DFT results

With r²SCAN, we obtain for Hf7Nb42Ge23 (space group Pm) a mean atomic volume of 17.5 A^3/atom.
With the study of doping limits (r2SCAN+rVV10, against HSE06's band edges), we obtain for Na2CaCu2Ge2Se6 (space group C2) a Fermi-level limit for hole doping, measured upward from the top of the valence band of 0.88 eV, an n-type doping limit below the CBM of 1.18 eV and a doping limit (lesser of n-type and p-type) of 0.88 eV.
With r²SCAN, we obtain for triclinic Sr₃Ca₃CuNi₄O₁₅ (space group P1) a crystal density of 4.87 g/cm^3, a decomposition energy ΔEd (compound minus competing phases) of 62 meV per atom and an atomization energy per atom of 4.95 eV/atom.
With LDA, we obtain for hexagonal CrAl₃C₃ (space group P6₃/mmc) (compare: mixture) a DFT-LDA atomic volume of 10.25 A^3/atom, a LDA-calculated formation enthalpy ΔHf at 0 K of 0.049 eV/atom and a largest magnetic moment on any atom from DFT-LDA of 2.06 μ_B.
With G₀W₀@r2SCAN (with r2SCAN's spin-orbit coupling added), we obtain for tetragonal Ca₄AgAsSe₂ (space group I4/mmm) a calculated minimum direct band gap (G0W0+SOC) of 2.55 eV and a calculated G₀W₀+SOC gap difference Eg(direct) − Eg(fundamental) of 0.09 eV.
Calculations on a (101)-oriented tetragonal Na₄HgTe₂ surface (space group P4/mmm) with r²SCAN yield an E_surf of 0.20 J/m².
With r²SCAN, we obtain for Co7NiSi16 (space group Fm-3m) a shear modulus of elasticity of 82 GPa and a Young's modulus E of 217 GPa.
With HSE06, we obtain for monoclinic CaLu₄ZrN₆ (space group C2/m) a calculated direct band gap of 1.69 eV and a calculated band gap in the presence of spin-orbit coupling of 0.95 eV.
With HSE06, we obtain for trigonal Cu₂B₃N₃I₂ (space group P321) a calculated energy band gap of 3.34 eV.
Calculations on triclinic MgWO₄·H₂O (space group P-1) with r²SCAN yield a mean atomic volume of 11.9 A^3/atom.
With SCAN, we obtain for spinel MgV₂O₄ (space group Fd-3m) a heat of formation of -2.82 eV/atom.
Calculations on triclinic copper dinitrate (Cu(NO₃)₂) (space group P-1) with r2SCAN+U+rVV10 yield a crystal density of 2.79 g/cm^3 and a decomposition energy ΔEd (compound minus competing phases) of 24 meV per atom.
With r²SCAN, we obtain for shandite-type Pd₃Pb₂S₂ a crystal density of 9.09 g/cm^3, a decomposition energy ΔEd (compound minus competing phases) of 9 meV per atom, an atomization energy per atom of 3.89 eV/atom and a D(EF) of 0.26 per eV per atom. In the lab, Pd3Pb2S2 (laflammeite, monoclinic) shows a density of 9.41 g/cm³ (natural mineral, calculated from X-ray cell).
With r²SCAN, we obtain for the (01-12) surface of Ca2MgMoO6 (space group R3) an E_surf of 1.21 J/m².
With r2SCAN+rVV10, against HSE06's band edges, we obtain for Sb on Te's site in Be2TeSe (space group Pna21) an acceptor ionisation energy (EA − EV) of 0.89 eV and a min(ET − EV, EC − ET) for the deepest defect level of 0.89 eV.
With r²SCAN, we obtain for orthorhombic YMg₂Au (space group Cmcm) a shear modulus of elasticity of 23 GPa and a Young's modulus E of 62 GPa.